Computed values

At the DD-PBE0 on HSE06 geometries level, a carbon–nitrogen defect pair (C$_\text{O}$–N$_\text{O}$) in baddeleyite (zirconium oxide) (charge 0, spin 1/2, on the O site with 4 Zr at a mean 2.21 Å and the O site with 3 Zr at a mean 2.09 Å, about C1 symmetry, nucleus: Zr with 6 O at 2.08 to 2.21 Å and 1 C at 2.46 Å, 3.04 Å from the atom with the most spin) (remark: this charge is never the stable one) shows an e²qQ/h (⁹¹Zr) of -25.5 MHz and a spin density integrated over the atom's Voronoi cell of 0.072 electrons. At the DD-PBE0 on HSE06 geometries level, a lanthanum–scandium defect pair (La$_\text{Hf}$–Sc$_\text{Hf}$) in ordered Hf$_{0.5}$Zr$_{0.5}$O$_{2}$ (space group Pc) (polar orthorhombic phase, Hf and Zr in alternate (001) planes, charge -1, spin 1/2, about C1 symmetry, nucleus: Zr with 7 O at 2.03 to 2.30 Å, 3.96 Å from the atom with the most spin) (remark: this charge is never the stable one) shows an e²qQ/h (⁹¹Zr) of 23.8 MHz and a spin density integrated over the atom's Voronoi cell of 0.009 electrons.